[r²SCAN] La₂Zn₃Al₆ in P6̄2m, No. 189: spectral width of the hyperbolic region = 0.00 eV, chroma = 2, L* colour parameter = 83, red–green coordinate a* = 2, b* = -1, minimum plasma energy over polarizations = 2.90 eV
[r²SCAN] Tm₆Ni₂Ge in Immm, No. 71: spectral width of the hyperbolic region = 0.00 eV, chroma = 3, L* colour parameter = 78, red–green coordinate a* = 1, b* = 3, minimum plasma energy over polarizations = 1.68 eV